DFT results

Calculations on orthorhombic CuSc₂Sb (Amm2, orthorhombic) with r2SCAN yield a ΔHf of -0.64 eV atom⁻¹.
Calculations on Fe3Pt (Cmcm) with r2SCAN yield an avg. Bader vol. (Fe) of 11.2 Å³ and an avg. Bader vol. (Pt) of 18.4 Å³.
With r2SCAN+rVV10, we obtain for monoclinic VSc₂K₃Se₆ (C2/m, monoclinic) a largest spin magnetic moment in an atom-centered sphere of 1.86 μ_B.
With r2SCAN, we obtain for tetragonal Ir₄TiMg₃ (P4/mmm, tetragonal) a ρλ along the worst axis of 11.1 ×10⁻¹⁶ Ω m².
With r2SCAN, we obtain for hexagonal Ni₄SrC (P6/mmm, hexagonal) a main component Vzz of the EFG tensor at C of 0.28 ×10²¹ V/m² and an asymmetry parameter η of the C EFG tensor of 0.00.
With r2SCAN, we obtain for rhombohedral HgSrO₂ (R-3m, rhombohedral) a Hg–O nearest-neighbor distance of 1.96 Å and a Sr–O nearest-neighbor distance of 2.52 Å.
Calculations on orthorhombic Sn₅Ir₃Y₂ (Cmc2₁, orthorhombic) with r2SCAN yield a tin 5p occupation number per atom of 2.6 and a barycentre of the filled part of the Sn 5p band referenced to the Fermi energy of -3.43 eV.
With HSE06, we obtain for monoclinic RhMn₃Li₂O₈ (C2/m, monoclinic) a theoretical smallest direct gap of 2.35 eV.
Calculations on Sc3Ir2Cu (P4/mmm) with r2SCAN yield a plasma frequency of 4.72 eV, a r.m.s. Fermi speed of 6.01 ×10⁵ m/s, a ρ0λ product of 13.9 ×10⁻¹⁶ Ω m², a min. plasma freq. of 4.40 eV, a maximum plasma frequency of 5.31 eV and a ρλ along the most favorable axis of 11.2 ×10⁻¹⁶ Ω m².
With r2SCAN, we obtain for Sc3RuRh2Ge3 (Amm2) a scandium 3d occupation number per atom of 1.8, a barycentre of the filled part of the Sc 3d band referenced to the Fermi energy of -2.16 eV, a ruthenium 4d occupation number per atom of 7.5, a barycentre of the filled part of the Ru 4d band referenced to the Fermi energy of -2.29 eV, a rhodium 4d occupation number per atom of 8.3 and a barycentre of the filled part of the Rh 4d band referenced to the Fermi energy of -2.77 eV.
With r2SCAN, we obtain for monoclinic AlHf₂Si (P2₁/m, monoclinic) a mean Bader charge on hafnium atoms of 1.22 e, a mean Bader charge on aluminum atoms of -0.04 e and a mean Bader charge on silicon atoms of -2.40 e.
Calculations on TaMnFe4 (F-43m) with r2SCAN yield a mean Bader charge on tantalum atoms of 0.97 e, a mean Bader charge on manganese atoms of 0.40 e and a mean Bader charge on iron atoms of -0.34 e.
Calculations on monoclinic TiZnAs₂O₆ (Pm, monoclinic) with r2SCAN yield a mh* (∥ b) of 2.3 m₀, a hole effective mass at 7° from the c axis of 3.0 m₀ and a mh at 7° to the (100) plane normal of 11 m₀.
With r2SCAN, we obtain for hexagonal Cu₃Sc₃GeSi₂ (P-62m, hexagonal) a volume of 15.7 Å³/atom.
With r2SCAN, we obtain for Nb3O5 (Cc) a single-crystal elastic constant C44 of 94.7 GPa, a single-crystal elastic constant C55 of 102 GPa, a single-crystal elastic constant C66 of 63.1 GPa, a single-crystal elastic constant C15 of 20.1 GPa, a single-crystal elastic constant C25 of 15.4 GPa and a single-crystal elastic constant C35 of -29.5 GPa.
Calculations on tetragonal NiNbHf₂ (P4/mmm, tetragonal) with r2SCAN yield a Nb quadrupolar coupling magnitude of 31.3 MHz, a highest nuclear quadrupole resonance frequency of niobium of 5.22 MHz, a main component Vzz of the EFG tensor at Ni of -2.71 ×10²¹ V/m², an asymmetry parameter η of the Ni EFG tensor of 0.00, a Ni quadrupolar coupling magnitude of 10.6 MHz and a highest nuclear quadrupole resonance frequency of nickel of 5.30 MHz.
Calculations on Ni3In2S2 (R-3m) with r2SCAN yield a volume of 16.1 Å³/atom.
Calculations on tetragonal AlPt₄Eu₂Si₃ (P-4m2, tetragonal) with r2SCAN yield an aluminum 3p occupation number per atom of 2.0, a barycentre of the filled part of the Al 3p band referenced to the Fermi energy of -3.79 eV, a silicon 3p occupation number per atom of 2.8 and a barycentre of the filled part of the Si 3p band referenced to the Fermi energy of -3.96 eV.
Calculations on monoclinic VAuSrTe₃ (P2₁/m, monoclinic) with r2SCAN+rVV10 yield a Fermi-level DOS projected onto Sr 4d orbitals (per eV per Sr atom) of 0.11, a Fermi-level DOS projected onto Au 5d orbitals (per eV per Au atom) of 0.16, a Fermi-level DOS projected onto V 3d orbitals (per eV per V atom) of 1.87, a Fermi-level DOS projected onto Te 5s orbitals (per eV per Te atom) of 0.006 and a Fermi-level DOS projected onto Te 5p orbitals (per eV per Te atom) of 0.40.
With r2SCAN+rVV10, we obtain for monoclinic KGe₂Te₄ (Cm, monoclinic) a theoretical smallest direct gap of 1.10 eV and a theoretical Eg^SOC of 0.75 eV.
With r2SCAN, we obtain for tetragonal In₃RhMg₄ (P4/mmm, tetragonal) a density of states at the Fermi level of 0.36 per eV per atom.
Calculations on tetragonal Pt₂CrTa (P4/mmm, tetragonal) with r2SCAN yield a volume of 15.1 Å³/atom.
Calculations on Ca2Mg3 (P4/mmm) with r2SCAN yield a R at λ = 450 nm of 65 %, a R at λ = 550 nm of 71 %, a R at λ = 633 nm of 75 % and a R at λ = 650 nm of 76 %.
With r2SCAN, we obtain for Ag2Ga2Sn (C2/m) a L* of 89, a CIELAB a* of 0.00, a b* value of -1 and a CIELAB chroma C* of 1.